Compound	Case	Method	Shortest Sc-Ru distance from the solute [Å]	Bader charge on the Sc solute atom [e]	on-site moment of the Sc solute by Hirshfeld population analysis [μB]	Voronoi volume of the Sc solute [Å^3]
Sc at the (11-21)[1-100] symmetric tilt grain boundary in hcp Ru	most stable site, one solute atom per 0.84 nm²	DFT-r2SCAN	2.59	1.49	0.00	14.6